crystal	symmetry	system	method	result	measured
CdIn2Se4	Fmm2, No. 42	Sn on the In site (site 2 of 2), site fraction 1/8	HSE06	calculated max. energy gap near EF 1.215 eV; calculated gap between the highest occupied and lowest unoccupied levels 0.000 eV	undoped CdIn2Se4 (α, P-42m): band gap = 1.55 eV (indirect, photoconductivity)
orthorhombic PbZrO3	-	Sb on the Pb site (8-fold site), site fraction 1/8	r2SCAN	calculated max. energy gap near EF 2.349 eV; calculated gap between the highest occupied and lowest unoccupied levels 0.000 eV	-
CsCuS	Cmcm, No. 63	Cl on the S site, site fraction 1/12	DD-RSH-CAM	calculated max. energy gap near EF 1.862 eV; calculated gap between the highest occupied and lowest unoccupied levels 1.862 eV; net spin magnetization integrated over the cell 1 Bohr magnetons; largest local magnetic moment (spin contribution) 0.101 Bohr magnetons	-
NaBa3SbO6	R-3c, No. 167	neutral O-site vacancy, calculated in a cell of 44 atoms	DD-PBE0	calculated max. energy gap near EF 3.904 eV; calculated gap between the highest occupied and lowest unoccupied levels 3.904 eV	-
YSc6InN8	C2/m, No. 12	Si on the N site (next to 4 Sc and 2 Y), site fraction 1/16	r2SCAN	calculated max. energy gap near EF 0.272 eV	-
TeSe2	-	two-dimensional structure	r2SCAN+D3(BJ)-ATM	calculated max. energy gap near EF 0.686 eV; calculated gap between the highest occupied and lowest unoccupied levels 0.686 eV	-
AlNbO4	C2/c	neutral Nb-on-Al antisite, 24-atom cell	HSE06	calculated max. energy gap near EF 2.369 eV; calculated gap between the highest occupied and lowest unoccupied levels 0.045 eV; net spin magnetization integrated over the cell 2 Bohr magnetons	-
MgPbF6	R-3, No. 148	Bi on the Pb site, site fraction 1/4	evGW0@r2SCAN	calculated max. energy gap near EF 4.310 eV; calculated gap between the highest occupied and lowest unoccupied levels 3.537 eV	-
Rb2LiLuCl6	Fm-3m	neutral Li vacancy, 40-atom cell	RS-DDH	calculated max. energy gap near EF 7.053 eV; largest local magnetic moment (spin contribution) 0.145 Bohr magnetons	-
La2Zr2GeO9	C2/m, No. 12	-	r2SCAN50	calculated max. energy gap near EF 8.816 eV; calculated gap between the highest occupied and lowest unoccupied levels 8.816 eV	-
Be13AsTe12	P1	far pair	HSE06+D3(BJ)	calculated max. energy gap near EF 2.224 eV; calculated gap between the highest occupied and lowest unoccupied levels 0.000 eV	-
GaAl7P8	P3m1, No. 156	-	r2SCAN	calculated max. energy gap near EF 2.062 eV; calculated gap between the highest occupied and lowest unoccupied levels 2.062 eV	-
α-NiMoO4	-	Pt on the Ni site (site 2 of 2), site fraction 1/4	OFR2	calculated max. energy gap near EF 0.821 eV; calculated gap between the highest occupied and lowest unoccupied levels 0.821 eV	undoped NiMoO4 (C2/m): band gap = 2.0 eV
Ca2ZrSnN4	P2/m, No. 10	-	r2SCAN	calculated max. energy gap near EF 1.472 eV; calculated gap between the highest occupied and lowest unoccupied levels 1.472 eV	-
KTe3O6F	R-3, No. 148	neutral F-site vacancy, calculated in a cell of 44 atoms	HSE06	calculated max. energy gap near EF 2.691 eV; calculated gap between the highest occupied and lowest unoccupied levels 0.558 eV; net spin magnetization integrated over the cell 1 Bohr magnetons; largest local magnetic moment (spin contribution) 0.032 Bohr magnetons	-
ZrSnS3Se	C2/m	-	mBEEF	calculated max. energy gap near EF 0.455 eV; calculated gap between the highest occupied and lowest unoccupied levels 0.455 eV	-